Calculated properties

r2SCAN+rVV10 run on triclinic C13H15FN2O3 (P-1) finished: electrons per atom (filled shells, N 2p) = 2.6, band centre from the valence band top (filled shells, N 2p) = -5.91 eV, electrons per atom (filled shells, F 2p) = 5.4, band centre from the valence band top (filled shells, F 2p) = -4.28 eV
r2SCAN run on KLi3Pa4S12 (Im-3) finished: electrons per atom (filled shells, K 3p) = 6.0, band centre from the valence band top (filled shells, K 3p) = -12.41 eV, electrons per atom (filled shells, Pa 6d) = 2.7, electrons per atom (filled shells, Pa 5f) = 1.7, band centre from the valence band top (filled shells, Pa 5f) = -1.03 eV, electrons per atom (filled shells, S 3p) = 4.5
r2SCAN run on orthorhombic CoPd6Cu5 (Immm) finished: electrons per atom (filled shells, Co 3d) = 7.5, band centre from the Fermi level (filled shells, Co 3d) = -2.95 eV, electrons per atom (filled shells, Pd 4d) = 9.5, band centre from the Fermi level (filled shells, Pd 4d) = -2.64 eV, electrons per atom (filled shells, Cu 3d) = 9.8, band centre from the Fermi level (filled shells, Cu 3d) = -2.03 eV
r2SCAN run on orthorhombic VMoRhIr (Pmmm) finished: electrons per atom (filled shells, V 3d) = 3.8, band centre from the Fermi level (filled shells, V 3d) = -1.88 eV, electrons per atom (filled shells, Mo 4d) = 5.2, band centre from the Fermi level (filled shells, Mo 4d) = -2.84 eV, electrons per atom (filled shells, Rh 4d) = 8.2, band centre from the Fermi level (filled shells, Rh 4d) = -3.18 eV
r2SCAN run on cubic Ni21In2P6 (Fm-3m) finished: electrons per atom (filled shells, P 3p) = 3.8, band centre from the Fermi level (filled shells, P 3p) = -6.13 eV
r2SCAN+rVV10 run on monoclinic Rb8O3I2 (C2/m) finished: electrons per atom (filled shells, Rb 4p) = 6.0, band centre from the valence band top (filled shells, Rb 4p) = -11.16 eV, electrons per atom (filled shells, O 2p) = 5.4, band centre from the valence band top (filled shells, O 2p) = -0.28 eV, electrons per atom (filled shells, I 5p) = 5.7, band centre from the valence band top (filled shells, I 5p) = -3.25 eV
r2SCAN run on tetragonal Y2InSn (P4/mmm) finished: electrons per atom (filled shells, Y 4d) = 2.1, band centre from the Fermi level (filled shells, Y 4d) = -2.00 eV, electrons per atom (filled shells, In 5s) = 1.2, band centre from the Fermi level (filled shells, In 5s) = -5.65 eV, electrons per atom (filled shells, In 5p) = 2.2, band centre from the Fermi level (filled shells, In 5p) = -2.31 eV
r2SCAN+rVV10 run on tetragonal ZrPTe (P4/nmm) finished: electrons per atom (filled shells, Zr 4d) = 3.1, band centre from the Fermi level (filled shells, Zr 4d) = -3.56 eV, electrons per atom (filled shells, P 3p) = 3.4, band centre from the Fermi level (filled shells, P 3p) = -4.60 eV, electrons per atom (filled shells, Te 5s) = 1.8, band centre from the Fermi level (filled shells, Te 5s) = -11.77 eV
r2SCAN+rVV10 run on monoclinic H2PoCl6 (C2/c) finished: electrons per atom (filled shells, H 1s) = 0.4, band centre from the valence band top (filled shells, H 1s) = -4.53 eV, electrons per atom (filled shells, Po 6p) = 2.5, electrons per atom (filled shells, Cl 3p) = 5.4, band centre from the valence band top (filled shells, Cl 3p) = -1.41 eV
r2SCAN run on trigonal LaPaPt2Ge2 (P-3m1) finished: electrons per atom (filled shells, Pa 5f) = 1.7, band centre from the Fermi level (filled shells, Pa 5f) = -1.45 eV, electrons per atom (filled shells, Pt 5d) = 8.8, band centre from the Fermi level (filled shells, Pt 5d) = -3.90 eV, electrons per atom (filled shells, Ge 4s) = 1.3, band centre from the Fermi level (filled shells, Ge 4s) = -8.79 eV
r2SCAN run on La3MnCo8 (R3m) finished: electrons per atom (filled shells, Co 3d) = 7.8, band centre from the Fermi level (filled shells, Co 3d) = -2.32 eV
r2SCAN run on cubic Ra2LuIrO6 (Fm-3m) finished: electrons per atom (filled shells, Lu 5d) = 1.4, band centre from the Fermi level (filled shells, Lu 5d) = -4.24 eV, electrons per atom (filled shells, Lu 4f) = 14, band centre from the Fermi level (filled shells, Lu 4f) = -3.37 eV, electrons per atom (filled shells, Ir 5d) = 6.4, band centre from the Fermi level (filled shells, Ir 5d) = -4.54 eV
r2SCAN run on tetragonal RbLiZn2O3 (P42/mnm) finished: electrons per atom (filled shells, Rb 4p) = 5.9, band centre from the valence band top (filled shells, Rb 4p) = -10.17 eV, electrons per atom (filled shells, Zn 3d) = 9.9, band centre from the valence band top (filled shells, Zn 3d) = -4.66 eV, electrons per atom (filled shells, O 2p) = 5.4, band centre from the valence band top (filled shells, O 2p) = -2.09 eV
r2SCAN run on tetragonal Cu4AgAu3 (I4/mmm) finished: electrons per atom (filled shells, Cu 3d) = 9.8, band centre from the Fermi level (filled shells, Cu 3d) = -2.53 eV, electrons per atom (filled shells, Ag 4d) = 9.8, band centre from the Fermi level (filled shells, Ag 4d) = -5.12 eV, electrons per atom (filled shells, Au 5d) = 9.8, band centre from the Fermi level (filled shells, Au 5d) = -4.89 eV
r2SCAN+U run on orthorhombic Eu3FeO6 (Cmc21) finished: electrons per atom (filled shells, Eu 5d) = 1.2, band centre from the valence band top (filled shells, Eu 5d) = -3.01 eV, electrons per atom (filled shells, Eu 4f) = 6.2, band centre from the valence band top (filled shells, Eu 4f) = -1.08 eV, electrons per atom (filled shells, Fe 3d) = 5.7, band centre from the valence band top (filled shells, Fe 3d) = -5.36 eV
r2SCAN run on tetragonal LaCoRuP2 (I-4m2) finished: electrons per atom (filled shells, La 5d) = 2.2, band centre from the Fermi level (filled shells, La 5d) = -2.93 eV, electrons per atom (filled shells, La 4f) = 0.2, band centre from the Fermi level (filled shells, La 4f) = -1.90 eV, electrons per atom (filled shells, Co 3d) = 8.0, band centre from the Fermi level (filled shells, Co 3d) = -2.13 eV